{"compound": "Si2 Ti1 V2 Zr1", "space_group": "P4mm", "system": "at the lattice parameters of ZrTiTa2Si2", "method": "PET-MAD-S 1.6 (machine-learned potential)", "lowest optical phonon frequency at Γ (imaginary shown as negative) [cm⁻¹]": 131.9}